Calculated properties

CsKOs2F12 (R-3m)
functional: AM05
average volume per atom: 18 Å3/atom

Ti4MoWSe2Te10 (Cm)
functional: HSE12
remark: doubtful: it includes the strain energy of another functional's geometry
formation energy referenced to the Cm phases of Ti2MoSeTe5 and Ti2WSeTe5: 0.171 meV per atom

YCoAl5 (P4/mmm)
functional: r2SCAN meta-GGA
electronic density of states near the Fermi level (within about 0.4 eV): 0.283 states/eV per atom

Fe2CoNi(11-20) surface (R3m), film 4.9 angstroms in thickness
functional: HISS
calculated electronic band gap: 0.0 eV

LaAu2Ag2 (I4/mmm), (100) surface, 8.0 Å film
functional: HISS
calculated electronic band gap: 0.0 eV

MgFeRhPt (F-43m), Ni substitutional on Rh (Ni_Rh), substitution level 1/8
functional: PET-OMat-S (machine-learned potential)
substitution energy E_sub: 0.6 eV

Ta5Ti2C7 (R-3m), Si substitutional on C (Si_C) (site 1 of 4), 4.76% Si doping
functional: r2SCAN meta-GGA
cell parameter a: 3.157 Å
c-axis length: 54.14 Å
average nearest-neighbor distance at the 6-coordinate dopant site: 2.427 Å
volume change per atom: 2.499 %

tetragonal SrTiO3 (I4/mcm), neutral Sr-on-Ti antisite, 40-atom cell
functional: DFT (PBEsol)
total spin moment per cell: 2 Bohr magnetons
largest on-site spin moment: 0.414 Bohr magnetons

Mg2Cd3S4Te (R3m), neutral Mg interstitial (Mg_i), periodic cell with 40 atoms
functional: r2SCAN meta-GGA
remark: doubtful: the cell, or its vacuum, may be too small for this result
maximum host-atom displacement: 0.342 Å

A15 Ti3Pt, Ni substitutional on Pt (Ni_Pt), substitution level 1/8
functional: HSE06 hybrid DFT
electronic density of states near the Fermi level (within about 0.4 eV): 0.861 states/eV per atom

MgLaIr2Ge2 (P-3m1), Ca substitutional on La (Ca_La), substitution level 1/6
functional: HSE06 hybrid DFT
electronic density of states near the Fermi level (within about 0.4 eV): 0.365 states/eV per atom

CuFeSb(100) surface (P4/nmm), film 3.8 angstroms in thickness
functional: r2SCAN meta-GGA
work function: 4.6 eV

VWGeSi3 (Amm2)
functional: r2SCAN meta-GGA
cell parameter a: 4.521 Å
cell parameter along the b axis: 4.536 Å
c-axis length: 7.878 Å

InGa4AsSb4 (Cm)
functional: HSE06 hybrid DFT
calculated energy gap between occupied and unoccupied states: 0.466 eV

NiCu2 (P-3m1), neutral B interstitial, 27-atom cell, Cu-rich
functional: PET-OMat-S (machine-learned potential)
energy of formation: 0.6 eV

VCoPtPd(100) surface (I-4m2), film 3.7 angstroms in thickness
functional: DFT (PBEsol)
remark: doubtful
electronic density of states near the Fermi level (within about 0.2 eV): 1.345 states/eV per atom
largest on-site spin moment: 1.239 Bohr magnetons
spin polarisation near the Fermi level: 33.31 %

BaRh2Zn (R3m), (11-20) surface, 4.4 Å film
functional: r²SCAN+SOC
electronic density of states near the Fermi level (within about 0.2 eV): 0.810 states/eV per atom

Sr2PtH4 (I4/mmm), neutral Pt vacancy defect (Vac_Pt), relative to the pure elements, supercell of 35 atoms
functional: r2SCAN meta-GGA
energy of formation: 2.2 eV

Hf2MnIr2PtAl2 (P-4m2)
functional: vdW-DF3-opt1
average volume per atom: 15 Å3/atom

Hf5ZrVSb2 (Amm2)
functional: MACE-MPA-0 (machine-learned potential)
Hill shear modulus: 46.06 GPa
Young's modulus E in the Hill approximation: 120.3 GPa
ω_max(Γ) of the simulation cell: 178.7 1/cm
formation energy referenced to the P-62m phases of Zr6VSb2 and Hf6VSb2: 5.933 meV per atom
ν_VRH: 0.306
longitudinal acoustic velocity (polycrystalline average): 3.856 km s⁻¹

BaIr4In6, (001) film, about 10 Å thick (on the ordered crystal's own axes), with Mg for the outermost In
functional: r2SCAN meta-GGA
work function: 3.2 eV

Sc2InAlN4 (Cmmm), Mg substitutional on Al (Mg_Al), substitution level 1/6
functional: r2SCAN meta-GGA
substitution energy E_sub: 1.4 eV

Mo2Se3Te (P3m1), Zr substitutional on Mo (Zr_Mo) (next to 3 Se and 3 Te), substitution level 1/8
functional: r²SCAN+rVV10
remark: doubtful: it includes the strain energy of another functional's geometry
substitution energy E_sub: -0.8 eV

TaNb3C4 (Pm-3m), neutral C vacancy defect (Vac_C) (next to 6 Nb), relative to the pure elements, supercell of 32 atoms
functional: DFT (PBEsol)
remark: doubtful
energy of formation: 0.2 eV